* gaseous La(NH2)(OEt)2, name: amidodiethoxolanthanum: G0W0@ωB97X-D3(BJ)//ωB97X-D3(BJ) (remark: not checked against measurements) binding energy of occupied level 7 (counted from the highest, with levels of like energy grouped) 13.5 eV, binding energy of occupied level 8 (counted from the highest, with levels of like energy grouped) 14.6 eV, binding energy of occupied level 9 (counted from the highest, with levels of like energy grouped) 14.8 eV, binding energy of occupied level 10 (counted from the highest, with levels of like energy grouped) 15.0 eV, binding energy of occupied level 11 (counted from the highest, with levels of like energy grouped) 15.5 eV, binding energy of occupied level 12 (counted from the highest, with levels of like energy grouped) 19.4 eV
* bare iridium (111) substrate, band of the Mo-O stretch of O bonded to Ir and Mo (one mode per cell) at the reacting site after the step MoOCl4 → MoOCl3* + Cl*, cell area 1.0 nm²: rev-vdW-DF2 (remark: such values missed their lab check in r2SCAN+rVV10; the product may have lower forms) harmonic wavenumber 749 cm-1
* intermediate of the gas-phase protolysis PtCl2(CO)2 + CH3C(O)OH → Pt(CH3C(O)O)Cl(CO)2 + HCl, singlet state, with the old H-O and the new Pt-O as its only reacting bonds: ωB97X-D3(BJ) Pt-Cl distance (bond that the reaction breaks) 3.01 Å, Pt-Cl Mayer bond order (bond that the reaction breaks) 0.23, H-O distance (bond that the reaction breaks) 1.08 Å, H-O Mayer bond order (bond that the reaction breaks) 0.65, Pt-O distance (bond that the reaction forms) 2.05 Å, Pt-O Mayer bond order (bond that the reaction forms) 0.45
* H-covered Si(110), reaction Si3H8(g) + H* → SiH3* + Si2H6(g) (exchange with a surface group; the molecule's Si atom gives one of its own H atoms to the leaving group, and takes the surface's) at a surface Si atom, 1.25 nm² cell: ωB97M-V//r²SCAN+rVV10 (remark: not checked against measurements) activation barrier (largest rise from a minimum to a saddle) 1.86 eV, reverse barrier (largest rise from a minimum to a saddle) 1.89 eV
* polar orthorhombic HfO2 (space group Pca2_1) with 6.25% of the cations replaced by Al and 6.25% by Nb, (001) film, -2% biaxial strain, Hf28Al2Nb2O64 SQS cell, homogeneous polarization switching with polar and spacer layers interchanged: r²SCAN+rVV10 mean travel of the anions relative to the cations 0.559 Å, effective charge of an anion over its travel -2.04 e
* Cl-covered Ge(110), reaction AsH3(g) + Cl* → AsH2* + HCl(g) (exchange with a surface group; the two bonds swap partners) at a surface Ge atom, 1.36 nm² surface cell: r²SCAN+rVV10 (remark: not checked against measurements; includes the strain of a crowded layer) adsorption energy before reaction (negative if bound) -0.21 eV, reaction energy (from the separated reactants to the separated products) -0.16 eV, reaction energy (from the separated reactants to the adsorbed products, before desorption) -0.37 eV, desorption energy of the gaseous product 0.21 eV
* α-cristobalite SiO2(101) with 4.9 single silanols per nm², band of the bend of OH bonded to Si (mixed with the Si-O stretch of OH bonded to Si; motion of the slab's own bonds; one mode per cell) at the reacting site before the step O-H* + SiH3(NiPr2) → O-SiH3* + HNiPr2, 1.6 nm² cell: r²SCAN+rVV10 (remark: such values missed their lab check in r2SCAN+rVV10) harmonic wavenumber 983 cm-1
* hydroxylated alpha-Al2O3 (0001) carrying 15.3 × 10¹⁴ bridging OH/cm², band of the antisymmetric Mo-F stretch of F bonded to Mo (one mode per cell) at the reacting site after the step O-H* + O-MoF5* → (O)2MoF4* + HF (earlier: MoF6 binds at O-H and loses F as HF), cell area 1.4 nm²: rev-vdW-DF2 (remark: not checked against measurements; the product may have lower forms; less sure, as it couples to atoms that were held) infrared intensity (per cell, field normal to the surface) 0.1 km/mol
* Al5Y3O12 garnet, Au atom occupying an Y lattice site: r²SCAN with HSE06 band edges zero phonon line (electron capture at charge 0) 3.63 eV, relaxation energy (electron capture at charge 0) 1.18 eV, mean phonon energy (electron capture at charge 0) 67 meV, lower bound on the Huang Rhys factor (electron capture at charge 0) 17.7, classical barrier to nonradiative capture (electron capture at charge 0) 1.28 eV, emission width at 300 K (electron capture at charge 0) 0.71 eV
* Ta (space group Im-3m, cubic), He at a vacancy trap site, He coordination: 14 Ta, includes vacancy creation, reference state: gaseous He: r²SCAN+rVV10 on rescaled r²SCAN geometries (remark: not checked against measurements) solution energy (without zero-point energy) 5.05 eV, solution energy (with zero-point energy from r2SCAN) 5.10 eV
* orthorhombic (Pca2_1) ZrO2(001) ferroelectric capacitor with Ti-terminated TiN(111) electrodes at zero bias, 8 cation planes thick, rock-salt TiN strained to fit the film, abrupt single-domain model, polarization counted from cubic fluorite, with 1/2 N added for each outermost cation at its top interface, polarized away from the top interface: r²SCAN+rVV10 (remark: not checked against measurements; a band edge is near the Fermi level in r2SCAN+rVV10, so carriers may spill into the film; electrons in the film probably pin an interface's barrier; a band edge is near the Fermi level in r2SCAN+rVV10, so carriers may spill into the film in the reference capacitor; electrons in the film probably pin an interface's barrier in the reference capacitor) shift of the top interface's electron barrier from the stoichiometric interface's 0.09 eV
* an N vacancy with added O near the interface of Si3N4 on the polar faces of Al0.25Ga0.75N, 1.4 Å into the amorphous Si3N4 from interface 2, the N face, (000-1), of Al0.25Ga0.75N against Si3N4: r2SCAN (remark: one site in one model; shallow levels aren't counted) stable charge with the Fermi level at the VBM of Al0.25Ga0.75N 1 e, stable charge with the Fermi level at the CBM of Al0.25Ga0.75N -1 e
* wurtzite GaN (space group P63mc), Fe on Ga's site next to Li on Ga's site, charge -2, Cs symmetry, local vibrational mode: the 4th highest of 9, in a phonon gap: r2SCAN share of the mode's kinetic energy (on the defect's Li) 0.47, share of the mode's kinetic energy (on an N 2.02 Å from the defect's Li, the higher in share of 2 such) 0.29, share of the mode's kinetic energy (on an N 2.02 Å from the defect's Li, the lower in share of 2 such) 0.08, share of the mode's kinetic energy (on an N 2.03 Å from the defect's Li) 0.03, angle of the motion from the c axis (for the defect's Li) 47 degrees
* a bilayer of HfSSe (Se-Hf-S from the bottom) on HfSe2 in AbC AbC stacking, sites lettered from the bottom, anions in capitals, strained to a common lattice: rev-vdW-DF2 (remark: not checked against measurements) electrostatic potential step (vacuum above minus below) 37.5 mV, interlayer shear mode of rigid layers 16.2 cm-1, interlayer breathing mode of rigid layers 29.3 cm-1
* 6-cation-layer unsupported (010) slab of polar Pmn2_1 HfO2, indexed with a = 3.4 Å, b = 5.1 Å, c = 3.8 Å, coverage of 1 H2O per 26 Å² on each surface: LDA on r²SCAN+rVV10 geometries (remark: not checked against measurements; sensitive to the arrangement of H) magnitude of the difference between its faces' vacuum levels 0.01 eV
* OOH on Rh(111) with 6.0 preadsorbed Cl atoms per nm², surface cell area 1.01 nm²: rev-vdW-DF2 (remark: an adsorbed state may be short-lived) shortest bond from adsorbate O to surface Rh 2.07 Å, O-O bond length within the adsorbate 1.49 Å, O-H bond length within the adsorbate 1.00 Å
* reaction of GeH2(NH2)2 with NH3 to form GeH(NH2)3 and H2 in the gas phase: transition-state theory with Eckart tunneling on CCSD(T)//ωB97X-D3(BJ) (remark: the same calculation in ωB97M-V missed its lab check on rates; its basis overbinds saddles with such heavy atoms, so the barrier is probably too low) log10 of the rate constant in cm³ molecule⁻¹ s⁻¹ (100 °C, high-pressure limit) -37.2, log10 of the rate constant in cm³ molecule⁻¹ s⁻¹ (200 °C, high-pressure limit) -32.4, log10 of the rate constant in cm³ molecule⁻¹ s⁻¹ (300 °C, high-pressure limit) -29.2, log10 of the rate constant in cm³ molecule⁻¹ s⁻¹ (400 °C, high-pressure limit) -26.9
* HCOOH on ruthenium(0001) with a chd precoverage of 1.3 per nm², 1.59 nm² cell, chd: 1,3-cyclohexadiene: optB88-vdW//rev-vdW-DF2 (remark: the same calculation in rev-vdW-DF2 missed its lab check on clean surfaces; the search may have missed a lower arrangement of the layer; the clean surface's cell may differ in width) change in adsorption energy from the clean surface (positive if weaker) 0.03 eV
* shorted MIM capacitor with a wurtzite ZnO(0001) dielectric and W(110) electrodes, 8 cation planes thick, bcc W strained to fit the film, single domain, planes counted from the interface that the polarization points away from: r²SCAN+rVV10 (remark: not checked against measurements; an interface reacted) density of states at the Fermi level in cation plane 1 0.046 per eV per cation, density of states at the Fermi level in cation plane 2 0.0091 per eV per cation, density of states at the Fermi level in cation plane 3 0.0076 per eV per cation, density of states at the Fermi level in cation plane 4 0.0078 per eV per cation, density of states at the Fermi level in cation plane 5 0.0068 per eV per cation, density of states at the Fermi level in cation plane 6 0.0056 per eV per cation
* In2O3 in the amorphous state, In atom (bonded to 6 O; 2.72 Å from the defect) at interstitial H (charge +1; as a hydroxyl; nearest metals In at 2.5 Å, In at 2.6 Å, In at 2.7 Å, In at 2.8 Å and In at 3.0 Å): r2SCAN (remark: such values missed their lab check, which had only other elements; a learned potential made the glass) quadrupole coupling C_Q of ¹¹⁵In -173 MHz, field-gradient asymmetry η 0.70
* hafnon (HfSiO4), complex of an Y atom occupying a Hf lattice site and an Y atom occupying a Hf lattice site, charge 0, S = 1, approximately C2h symmetry: PBEsol on HSE06 geometries net spin on all the Hf atoms -0.02 electrons, net spin on all the O atoms 2.06 electrons, net spin on all the Si atoms -0.03 electrons, net spin on all the Y atoms -0.01 electrons
* HfF4 (amorphous), ligand transfer F* + SiCl2(CH3)2 → Cl* + SiFCl(CH3)2, which hands Cl to a top Hf atom (originally bonded to 6 F), 1.39 nm² surface cell: HSE06-D3(BJ)//r²SCAN+rVV10 (remark: not checked against measurements; one site of one small amorphous model) energy of the most strongly bound state found (relative to the separated reactants) -1.26 eV, reaction energy (from the most strongly bound state found to the separated products) 0.99 eV
* NbAl3 intermetallic (space group I4/mmm, tetragonal), He bound to the Nb vacancy: r²SCAN+rVV10 on rescaled r²SCAN geometries (remark: not checked against measurements) log10 of the vacancies per host atom needed to trap half of the He (100 °C) -40.0, log10 of the vacancies per host atom needed to trap half of the He (400 °C) -22.5, log10 of the vacancies per host atom needed to trap half of the He (800 °C) -14.3
* cleavage of TaF5* into TaF4* + F* on an Al3Ta(110) slab terminated by Al and pre-covered by 7.2 CH3 per nm², surface cell area 1.4 nm²: rev-vdW-DF2 (remark: this method missed its lab check on clean surfaces' barriers; the layer has a lower arrangement that the search missed; the saddle has no imaginary mode on a rigid slab; the layer rearranges into a lower form than its reference) energy of the transition state less that on the clean surface, both relative to the gas 1.85 eV
* H substituted for a single top-layer Si atom at the Mo/Si-terminated (110) face of the tetragonal phase of MoSi2, H at the side of the vacancy, vacancy formation included: rev-vdW-DF2 (remark: this method missed its lab check on pure metals) substitution energy (H taken from gaseous ½ H2, Si returned to solid Si) 0.96 eV, segregation energy (from the like site 4.5 Å deep, negative if this site is favored) -1.31 eV
* C-type Sc2O3, complex of a Zr atom occupying a Sc lattice site and a N atom occupying an O lattice site, charge 0, on the Sc site with 6 O at 2.08 to 2.16 Å, atom: Zr with 1 N at 2.02 Å and 5 O at 2.09 to 2.19 Å, part of the defect: PBEsol ΔSCF on r²SCAN geometries (remark: such values missed their lab check, which had only other elements) core-level Zr 3d binding-energy shift (relative to Zr on Sc's site at charge +1) -0.94 eV
* F_O in the TiN(001)–m-HfO2(010)–TiN(001) capacitor stack with 3.7 surplus O per nm², N = 9.4×10¹³ cm⁻², m-HfO2 site coordinated to 3 Hf, 4.7 Å from the electrode's outermost plane at interface 1: r2SCAN (remark: one site in one model; the charge is unsure) charge state at the electrode's Fermi level 1 e
* gas-phase WO2Cl2 + CH3C(O)OH ⟶ WO2(CH3C(O)O)Cl + HCl: ωB97X-D3(BJ) W-O distance (new bond in the first product) 2.11 Å, W-O Mayer bond order (new bond in the first product) 1.08, Hirshfeld charge on the W in the first product 0.80 e, H-Cl distance (new bond in the second product) 1.28 Å, H-Cl Mayer bond order (new bond in the second product) 0.99
* hydroxyl-terminated wurtzite ZnO(0001) with bridging OH at a surface density of 5.6 nm⁻², Al atom (in C2H6Al; bonded to 2 C, and to 2 O of the surface) of reacted AlMe3 (split into C2H6Al (on O) and CH3 (on Zn)), surface concentration Γ = 0.92 nm⁻²: r²SCAN ΔSCF on r²SCAN+rVV10 geometries (remark: its lab check passed, but had no case like this; the slab has an unscreened polarization field; the slab's own field lowers the top's lines by roughly 0.2 eV against the substrate's; its calibration, in a metal, may not carry over; other products may be lower) core-level Al 2p3/2 binding energy (from the vacuum level of the adsorbate-free surface, calibrated to one measured line) 76.11 eV
* reaction in which HF, acting with the H3O⁺ cation, splits the Y–O bond of Y(OH)2(H2O)–OSi(OH)3 (a cluster model of yttrium silicate) in water, 3 extra explicit H2O, [preassociated etchant] = 1 M, via initial coordination of the entering group to the metal: LC-ωPBE-D3(BJ)/SMD//B3LYP-D4 (remark: this method missed its lab check; includes the metal's uptake of water; the metal may hold too few waters; forms with a further bridge, which can be much lower, were left out) Gibbs energy of the reactant complex relative to the separated reactants (25 °C) -158.2 kJ/mol, Gibbs energy of the intermediate relative to the separated reactants (with the bond whole and a new group other than water on the metal, 25 °C) -169.7 kJ/mol, Gibbs energy of the second transition state relative to the separated reactants (Y-O breaks, 25 °C) -127.5 kJ/mol, Gibbs energy of the product complex relative to the separated reactants (25 °C) -145.1 kJ/mol
* Y atom dissolved interstitially in amorphous Ti42Si8N50, seeded in the largest open-volume sites and relaxed, site-averaged: PBEsol on r²SCAN geometries (remark: the same calculation in r2SCAN missed its lab check; a learned potential made the glass; a lower path may be missing; the glass settled further at some sites; single hops understate the barrier to diffusion) barrier of the easiest single hop 2.01 eV, solution energy at the easiest hop's saddle (against bulk Y) 0.04 eV
* Ti2CN (space group I41/amd, tetragonal), Zn atom occupying a N lattice site, ordered alloy: optB86b-vdW on r²SCAN geometries (remark: not checked against measurements) solution energy (against bulk Zn and N2) 6.34 eV